Computed values

We ran HSE06 hybrid DFT on WZrGeSi₃ in P4mm (in the TaWGeSi₃ lattice) and found that its D(E) averaged from about 0.2 eV below to about 0.2 eV above E_F is 0.238 states/eV per atom. We ran HSE06 hybrid DFT on L10 PtZn and found that its D(E) averaged from about 0.2 eV below to about 0.2 eV above E_F is 0.188 states/eV per atom and its mean magnitude of the group velocity on the Fermi surface is 12.30 10⁵ m/s. When ordered W₀.₅Mo₀.₅Si₀.₅Ge₁.₅ in Amm2 is calculated with EV93, the D(E) averaged from about 0.2 eV below to about 0.2 eV above E_F is 0.148 states/eV per atom. We ran r2SCAN meta-GGA on Ir₂Zr₂Ca in I4/mmm and found that its D(E) averaged from about 0.2 eV below to about 0.2 eV above E_F is 0.703 states/eV per atom.